- K3GaAl8 (I-4m2): r²SCAN magnetic moment per atom 0.00 μB per atom
- GeAs2 (Pnma): r2SCAN+rVV10 magnetic moment per atom 0.00 μB per atom
- monoclinic As2Se3 (P21/c): r2SCAN+rVV10 magnetic moment per atom 0.00 μB per atom
- Na2InIrS4 (R-3m): r2SCANh magnetic moment per atom 0.00 μB per atom